| Crystal | Space group | Method | Bulk modulus [GPa] |
|---|---|---|---|
| SrCuGe3 | I4mm | MACE-MPA-0 (machine-learned potential) | 53 |
| Ca2MoInN | P4/mmm | HSE06 hybrid DFT | 64 |